DFT results

zinc blende GaAs, Ga on the As site adjacent to As-site S, charge 0, spin 1/2, about C1 symmetry, nucleus: As with 4 Ga at 2.45 to 2.51 Å, 3.95 Å from the atom with the most spin | DD-PBE0 on HSE06 geometries (remark: sensitive to the k-mesh; the isotropic part lacks core polarization) | ⁷⁵As isotropic hyperfine coupling constant a<sub>iso</sub>: 52.8 MHz | axial hyperfine interaction parameter b for ⁷⁵As (where A∥ = a + 2b): 22.2 MHz
hexagonal GaN, N-site As adjacent to Ga-site Ca, charge +2, spin 1/2, about C1 symmetry, nucleus: As with 1 N at 1.88 Å and 2 Ga at 2.36 to 2.38 Å, part of the defect and with the most spin | r2SCAN on HSE06 geometries (remark: the isotropic part lacks core polarization; in a test radical the isotropic part was over 25% off the all-electron value) | ⁷⁵As isotropic hyperfine coupling constant a<sub>iso</sub>: 105 MHz | axial hyperfine interaction parameter b for ⁷⁵As (where A∥ = a + 2b): 165 MHz